Calculated properties

compound	functional	remark	distance to the nearest Pt atom (at the step's foot) [Å]	Bader charge (at the step's foot) [e]	magnitude of its Hirshfeld spin moment (at the step's foot) [μB]
a single Ir adatom at a B step (with a triangular microfacet) of Pt(111)	PBEsol	functionals disagree on its spin	2.52	0.10	0.00